| crystal | space group | case | theory | remark | result |
|---|---|---|---|---|---|
| BaO₃Pb | No. 160 | - | DFT-PBEsol | - | density of states within about 0.2 eV of the Fermi level 0.376 states/eV per atom |
| Ag₅Pd | No. 65 | - | DFT-PBEsol | - | density of states within about 0.2 eV of the Fermi level 0.268 states/eV per atom |
| Co₃NPt | No. 221 | -2% biaxial strain in the (001) plane | r²SCAN+rVV10 | - | density of states within about 0.2 eV of the Fermi level 0.762 states/eV per atom; spin polarisation near the Fermi level -79.52 %; largest spin moment on one atom 1.808 μB |
| In₂Pt₃Zr₂ | No. 166 | - | DFT (LDA) | - | density of states within about 0.2 eV of the Fermi level 0.592 states/eV per atom |
| PtRh₅ | No. 123 | - | TPSS | - | density of states within about 0.2 eV of the Fermi level 1.404 states/eV per atom |
| WPdNi4 | F-43m | - | r²SCAN+SOC | - | density of states within about 0.2 eV of the Fermi level 0.801 states/eV per atom |
| Zr3NbN4 | Pmm2 | - | r²SCAN+D3(BJ)-ATM | - | density of states within about 0.2 eV of the Fermi level 0.373 states/eV per atom |
| CuO₃Sr₂ | No. 71 | +2% biaxial strain in the (010) plane | DFT-HSE06 | - | density of states within about 0.2 eV of the Fermi level 0.092 states/eV per atom; energy relative to the unstrained cell 6.635 meV/atom; mean in-plane stress, positive in tension 3.546 GPa |
| BaCdPt₄ | No. 216 | - | DFT-HSE06 | - | density of states within about 0.2 eV of the Fermi level 0.472 states/eV per atom |
| Hf4AlSiC2 | P-6m2 | - | DFT-r2SCAN | - | density of states within about 0.2 eV of the Fermi level 0.358 states/eV per atom |
| ScPt2Ga4 | R-3m | - | DFT-r2SCAN | - | density of states within about 0.2 eV of the Fermi level 0.200 states/eV per atom |
| Mg5Au | P4/mmm | - | DFT-HSE06 | - | density of states within about 0.2 eV of the Fermi level 0.353 states/eV per atom |
| Cu₄In₂MgTi | No. 123 | - | DFT-PBEsol | - | density of states within about 0.2 eV of the Fermi level 0.339 states/eV per atom |
| Re₃S₅Te | No. 8 | - | rVV10 | doubtful | density of states within about 0.2 eV of the Fermi level 0.639 states/eV per atom |
| Mo₃Ta₂ | No. 166 | - | WC | - | density of states within about 0.2 eV of the Fermi level 0.487 states/eV per atom |
| Ca₃Mg₃Zn₂ | No. 189 | - | r²SCAN+D3(BJ) | - | density of states within about 0.2 eV of the Fermi level 0.658 states/eV per atom |
| HfTiSe2Te2 | P2/m | +2% uniaxial strain along [010], other dimensions held | LDA (VWN) | - | density of states within about 0.2 eV of the Fermi level 0.328 states/eV per atom |
| AgAs₃Au₄Ba₂ | No. 115 | - | DFT-HSE06 | - | density of states within about 0.2 eV of the Fermi level 0.237 states/eV per atom |
| CSi₇ | No. 115 | at 5 GPa | rMS-RPBEl | - | density of states within about 0.2 eV of the Fermi level 0.036 states/eV per atom |
| TaV2Ge6 | C222 | - | DFT (LDA) | - | density of states within about 0.2 eV of the Fermi level 0.516 states/eV per atom |
| SnGe5C2 | Cmm2 | - | DFT-PBEsol | - | density of states within about 0.2 eV of the Fermi level 0.209 states/eV per atom |
| FeGaMn₂ | No. 216 | -1% biaxial strain in the (001) plane | DFT-r2SCAN | - | density of states within about 0.2 eV of the Fermi level 0.651 states/eV per atom; mean Fermi velocity 2.290 10⁵ m/s; spin polarisation near the Fermi level 35.87 %; largest spin moment on one atom 3.309 μB; energy relative to the unstrained cell 0.443 meV/atom; mean in-plane stress, positive in tension -0.623 GPa |
| YCo2Ge2 | I4/mmm | +3% biaxial strain in the (001) plane | DFT (LDA) | - | density of states within about 0.2 eV of the Fermi level 0.922 states/eV per atom; energy relative to the unstrained cell 16.81 meV/atom; mean in-plane stress, positive in tension 5.647 GPa |
| CuGe₂MnY | No. 119 | +1.5% uniaxial strain along [110] | DFT (LDA) | - | density of states within about 0.2 eV of the Fermi level 0.589 states/eV per atom; spin polarisation near the Fermi level -14.10 %; largest spin moment on one atom 2.523 μB; energy relative to the unstrained cell 1.495 meV/atom; uniaxial stress, positive in tension 2.022 GPa |